DFT results

otherwise clean Ge(001)-2×1, reaction F* + H* → HF(g) (recombinative desorption) at the two atoms of one dimer (Ge-F and Ge-H), 2.56 nm² cell by r²SCAN+rVV10 → ZPVE correction to the activation barrier -0.08 eV, zero-point correction to ΔE<sub>rxn</sub>, to the separated products -0.01 eV
α-cristobalite SiO<sub>2</sub>(101) with 4.9 single Si-OH groups per nm², reaction O-V(NMe2)3* → O-VH(NMe2)2* + MeN=CH2 (β-hydride elimination; following O-H* + V(NMe2)4 → O-V(NMe2)3* + HNMe2; the grafted V is bonded to one O of the surface), slab model with a 1.63 nm² lateral cell by r²SCAN+rVV10 (remark: the reference surface isn't in its lowest form) → ΔZPE of the activation barrier, relative to the path's initial state -0.12 eV